First-principles data

Sn3Te2I2 [C2/m] by r2SCAN+rVV10 -> crystal density 5.612 g/cm3, average distance from each atom to its closest neighbor 3.054 angstrom, unit-cell parameter a 14.82 angstrom, cell parameter along the b axis 4.482 angstrom, unit-cell parameter c 7.792 angstrom, angle between the a and c axes of the conventional cell 98.56 degrees
K$_2$NaVO$_8$ [I$\bar{4}$2m, no. 121] by r²SCAN -> crystal density 2.944 g/cm3, average distance from each atom to its closest neighbor 1.772 angstrom, unit-cell parameter a 6.608 angstrom, unit-cell parameter c 7.235 angstrom, average nearest-neighbor distance around K (CN = 4) 2.612 angstrom, average nearest-neighbor distance around Na (CN = 4) 2.529 angstrom
Sn3PbGe8 [Cm] by GGA-PBEsol -> crystal density 5.873 g/cm3, average distance from each atom to its closest neighbor 2.537 angstrom, unit-cell parameter a 7.369 angstrom, cell parameter along the b axis 12.79 angstrom, unit-cell parameter c 7.351 angstrom, angle between the a and c axes of the conventional cell 110.9 degrees
Pd$_2$PtSn [P4/mmm, no. 123] by r²SCAN -> crystal density 13.58 g/cm3, average distance from each atom to its closest neighbor 2.823 angstrom, average nearest-neighbor distance around Pt (CN = 12) 2.834 angstrom, average nearest-neighbor distance around Pd (CN = 12) 2.834 angstrom
ZrPdPt7 [Fmm2] by r²SCAN -> crystal density 18.41 g/cm3, average distance from each atom to its closest neighbor 2.790 angstrom, unit-cell parameter a 3.953 angstrom, cell parameter along the b axis 12.01 angstrom, unit-cell parameter c 11.88 angstrom, average nearest-neighbor distance around Pt (CN = 12) 2.811 angstrom
Mg$_3$Hf$_3$Ni$_5$Pd [Cmm2, no. 35] by r²SCAN -> crystal density 8.943 g/cm3, average distance from each atom to its closest neighbor 2.667 angstrom, unit-cell parameter a 4.455 angstrom, cell parameter along the b axis 13.38 angstrom, unit-cell parameter c 6.284 angstrom, average nearest-neighbor distance around Pd (CN = 14) 2.927 angstrom
Al2GaN3 [R3] by r²SCAN -> crystal density 4.274 g/cm3, average distance from each atom to its closest neighbor 1.897 angstrom, unit-cell parameter a 5.422 angstrom, unit-cell parameter c 15.17 angstrom, avg. NN distance at the N site (4 neighbors) 1.911 angstrom
Cu2HgSnSTe2Se [Cm] by r²SCAN -> crystal density 6.358 g/cm3, average distance from each atom to its closest neighbor 2.459 angstrom, unit-cell parameter a 8.476 angstrom, cell parameter along the b axis 8.507 angstrom, unit-cell parameter c 7.239 angstrom, angle between the a and c axes of the conventional cell 125.6 degrees
HfNb2Mo3 [Cmmm] by r²SCAN -> crystal density 10.52 g/cm3, average distance from each atom to its closest neighbor 2.743 angstrom, unit-cell parameter a 3.252 angstrom, cell parameter along the b axis 4.717 angstrom, unit-cell parameter c 13.42 angstrom, avg. NN distance at the Hf site (8 neighbors) 2.848 angstrom
CaCu$_2$As$_2$ [P$\bar{3}$m1, no. 164] by r²SCAN -> crystal density 5.504 g/cm3, average distance from each atom to its closest neighbor 2.527 angstrom, unit-cell parameter a 4.056 angstrom, unit-cell parameter c 6.714 angstrom, avg. NN distance at the Cu site (4 neighbors) 2.412 angstrom
Cu5AuIn2 [I4/mmm] by r²SCAN -> crystal density 10.54 g/cm3, average distance from each atom to its closest neighbor 2.707 angstrom, unit-cell parameter a 5.689 angstrom, unit-cell parameter c 7.248 angstrom, avg. NN distance at the Cu site (12 neighbors) 2.753 angstrom
Ti$_5$Ge [Cmmm, no. 65] by r²SCAN -> crystal density 5.250 g/cm3, average distance from each atom to its closest neighbor 2.754 angstrom, unit-cell parameter a 3.942 angstrom, cell parameter along the b axis 13.02 angstrom, unit-cell parameter c 3.846 angstrom, mean distance between the Ti site and its first-shell neighbors 2.981 angstrom
CsBaBr$_3$ [I4/mcm, no. 140] by HSE06 -> crystal density 3.618 g/cm3, average distance from each atom to its closest neighbor 3.303 angstrom, unit-cell parameter a 8.583 angstrom, unit-cell parameter c 12.71 angstrom, avg. NN distance at the Ba site (6 neighbors) 3.186 angstrom; vs measured: CsBaBr3 (phase not stated): density 3.8 g/cm³ (single crystal, Eu-doped)
TaZrVN$_3$ [P$\bar{6}$, no. 174] by r²SCAN -> crystal density 9.148 g/cm3, average distance from each atom to its closest neighbor 2.111 angstrom, unit-cell parameter a 5.170 angstrom, unit-cell parameter c 2.863 angstrom, avg. NN distance at the Zr site (3 neighbors) 2.121 angstrom
ordered Y$_3$Sn$_{0.5}$Ge$_{0.5}$C [Fm$\bar{3}$m, no. 225] by r²SCAN -> crystal density 5.449 g/cm3, average distance from each atom to its closest neighbor 2.626 angstrom, unit-cell parameter a 9.701 angstrom, average nearest-neighbor distance around Sn (CN = 12) 3.430 angstrom, average nearest-neighbor distance around Ge (CN = 12) 3.430 angstrom
Y$_2$In$_2$S [R$\bar{3}$m, no. 166] by GGA-PBEsol -> crystal density 5.719 g/cm3, average distance from each atom to its closest neighbor 2.721 angstrom, unit-cell parameter a 3.676 angstrom, unit-cell parameter c 32.72 angstrom, avg. NN distance at the Y site (3 neighbors) 2.666 angstrom
BeMg$_3$TeS$_3$ [R3m, no. 160] by HSE06 -> crystal density 2.802 g/cm3, average distance from each atom to its closest neighbor 2.316 angstrom, unit-cell parameter a 7.941 angstrom, unit-cell parameter c 9.950 angstrom, avg. NN distance at the Mg site (4 neighbors) 2.532 angstrom
TaW$_2$MoN$_4$ [Amm2, no. 38] by r²SCAN -> crystal density 14.11 g/cm3, average distance from each atom to its closest neighbor 2.180 angstrom, unit-cell parameter a 2.874 angstrom, cell parameter along the b axis 5.753 angstrom, unit-cell parameter c 9.976 angstrom, avg. NN distance at the N site (6 neighbors) 2.197 angstrom
InScTi$_2$Ag$_2$ [I4mm, no. 107] by r²SCAN -> crystal density 6.917 g/cm3, average distance from each atom to its closest neighbor 2.916 angstrom, unit-cell parameter a 4.358 angstrom, unit-cell parameter c 23.83 angstrom, average nearest-neighbor distance around Sc (CN = 8) 2.955 angstrom, average nearest-neighbor distance around Ti (CN = 8) 2.946 angstrom
Ba$_2$ZrPbO$_6$ [I4/m, no. 87] by GGA-PBEsol -> crystal density 7.408 g/cm3, average distance from each atom to its closest neighbor 2.228 angstrom, unit-cell parameter a 5.942 angstrom, unit-cell parameter c 8.495 angstrom, avg. NN distance at the Pb site (6 neighbors) 2.167 angstrom
Na$_2$LaBiSe$_2$S$_2$ [P2/m, no. 10] by r²SCAN -> crystal density 4.857 g/cm3, average distance from each atom to its closest neighbor 2.922 angstrom, unit-cell parameter a 7.259 angstrom, cell parameter along the b axis 4.219 angstrom, unit-cell parameter c 7.277 angstrom, angle between the a and c axes of the conventional cell 109.1 degrees
Cu$_2$CoIrS$_4$ [Pm, no. 6] by r²SCAN -> crystal density 6.110 g/cm3, average distance from each atom to its closest neighbor 2.186 angstrom, unit-cell parameter a 6.012 angstrom, cell parameter along the b axis 3.476 angstrom, unit-cell parameter c 6.888 angstrom, average nearest-neighbor distance around Ir (CN = 6) 2.357 angstrom
Sc4InYN6 [C2/m] by r²SCAN -> crystal density 5.325 g/cm3, average distance from each atom to its closest neighbor 2.237 angstrom, unit-cell parameter a 5.616 angstrom, cell parameter along the b axis 9.806 angstrom, unit-cell parameter c 5.612 angstrom, angle between the a and c axes of the conventional cell 109.3 degrees
Cu$_2$MgSnS$_2$Se$_2$ [C2, no. 5] by r²SCAN -> crystal density 4.592 g/cm3, average distance from each atom to its closest neighbor 2.370 angstrom, unit-cell parameter a 12.45 angstrom, cell parameter along the b axis 5.651 angstrom, unit-cell parameter c 5.667 angstrom, angle between the a and c axes of the conventional cell 116.8 degrees
cadmium sulphide [P6$_3$mc, no. 186] by r²SCAN (remark: doubtful: two programs disagree under PBEsol) -> crystal density 4.724 g/cm3; vs measured: CdS (hexagonal, P63mc): density 4.82 g/cm³ (298 K)
Nb6Pt3Cu2Ni [C2/m] by r²SCAN -> crystal density 11.93 g/cm3, average distance from each atom to its closest neighbor 2.753 angstrom, unit-cell parameter a 9.785 angstrom, cell parameter along the b axis 5.521 angstrom, unit-cell parameter c 6.848 angstrom, angle between the a and c axes of the conventional cell 91.78 degrees
CaSc2O4 [Fd-3m] by r²SCAN -> crystal density 3.457 g/cm3, average distance from each atom to its closest neighbor 2.142 angstrom, unit-cell parameter a 9.068 angstrom, avg. NN distance at the Sc site (6 neighbors) 2.130 angstrom; vs measured: CaSc2O4 (Pnma): density 3.89 g/cm³
CuSi$_2$ [P4/mmm, no. 123] by r²SCAN -> crystal density 4.756 g/cm3, average distance from each atom to its closest neighbor 2.550 angstrom, unit-cell parameter a 2.550 angstrom, unit-cell parameter c 6.426 angstrom, avg. NN distance at the Cu site (8 neighbors) 2.592 angstrom
ordered Ba$_{0.5}$Sr$_{0.5}$WO$_4$ [I$\bar{4}$, no. 82] by r²SCAN -> crystal density 6.327 g/cm3, average distance from each atom to its closest neighbor 1.931 angstrom, unit-cell parameter a 5.545 angstrom, unit-cell parameter c 12.30 angstrom, average nearest-neighbor distance around Ba (CN = 8) 2.724 angstrom, average nearest-neighbor distance around Sr (CN = 8) 2.648 angstrom
RePt8 [I4/mmm] by r²SCAN -> crystal density 21.21 g/cm3, average distance from each atom to its closest neighbor 2.720 angstrom, unit-cell parameter a 8.368 angstrom, unit-cell parameter c 3.906 angstrom, avg. NN distance at the Re site (12 neighbors) 2.734 angstrom
yttrium niobate [Cmmm, no. 65] by HSE06 -> crystal density 5.178 g/cm3, average distance from each atom to its closest neighbor 2.013 angstrom, unit-cell parameter a 6.881 angstrom, cell parameter along the b axis 7.118 angstrom, unit-cell parameter c 3.219 angstrom, avg. NN distance at the Y site (6 neighbors) 2.239 angstrom; vs measured: YNbO4 (C2/c): density 5.52 g/cm³
ordered Ga$_{0.2}$In$_{0.8}$P$_{0.4}$As$_{0.6}$ [I$\bar{4}$m2, no. 119] by r²SCAN -> crystal density 5.179 g/cm3, average distance from each atom to its closest neighbor 2.555 angstrom, unit-cell parameter a 4.189 angstrom, unit-cell parameter c 29.82 angstrom, avg. NN distance at the In site (4 neighbors) 2.606 angstrom